Computed values

crystal, symmetry, system, functional, remark, result, lab value
Sn2Pb6Se5Te3, #6, -, DFT (LDA), -, calculated band gap E_g 0.20 eV, -
AgCuPdSn, #216, -, rSCAN, -, DOS within ~0.2 eV of E_F 0.303 states/eV per atom; mean Fermi speed 11.09 10⁵ m/s, -
Ga3PAs2, #156, +1% biaxial strain in the (0001) plane, DFT-PBE, -, atomic volume 23.1 A^3/atom, -
La2CoNiO6, R-3, -, DFT-r2SCAN, -, magnetization M 0.30 μB per atom, -
Cd5S4Se, #160, -, DFT-PBE, -, calculated band gap E_g 0.79 eV, -
Sc6AlN7, #12, -, DFT-PBEsol, -, formation energy from the elements -1.92 eV atom⁻¹, -
L12 Ni3Fe, Pm-3m, -, DFT-PBE, -, DOS within ~0.2 eV of E_F 0.733 states/eV per atom; mean Fermi speed 3.008 10⁵ m/s; spin polarisation in the vicinity of the Fermi level -57.79 %; highest spin moment of any atom 2.851 μB, "ordered moment 2.97 μB (Cu3Au type (L1_2), for Fe, 298 K, neutron diffraction and magnetization)"
InBN2, P3m1, -, DFT-PBE, without LO-TO splitting, top zone-centre optical mode 1121 cm^-1, -
InScF6, P-3m1, -, DFT-PBE, -, calculated direct band gap 4.056 eV, -
monoclinic MnV2O6, -, -1% biaxial strain in the (010) plane, DFT-PBEsol, -, d_max from Mn to its first coordination shell 2.177 angstrom; ε_zz (z normal to the (010) plane) 0.650 %, -
Ge2As2Te5, #164, "+1.5% uniaxial strain along [11-20], other dimensions held", HSE06@PBE, "doubtful: the step to a band edge, which was taken from another method's bands, may not hold here", calculated band gap E_g 0.54 eV, -
BaSnO3, #65, on the lattice of PbSnO3, DFT-PBE, -, min. optical phonon freq. at Γ (imag. as negative) 123.2 cm^-1, -